Simulation summary

1. originally adsorbate-free (101) facet of anatase TiO2 after an uptake of 7.8 HBr per nm², 1.16 nm² supercell: r2SCAN+rVV10 (remark: a rebuilt layer, which a real surface needn't reach; from a provisional projection) mean Br-Ti ICOHP for added Br bonded to 1 Ti -3.71 eV, mean ICOBI per Br–Ti bond, added Br with 1 Ti neighbors 0.86
2. initially bare TiN(100), after adsorbing 16.8 Br per nm², 0.71 nm² cell: r2SCAN+rVV10 (remark: a rebuilt layer, which a real surface needn't reach; from a provisional projection; the slab may be too thin) mean Br-Ti ICOHP for added Br bonded to 2 Ti -2.54 eV, mean ICOBI per Br–Ti bond, added Br with 2 Ti neighbors 0.50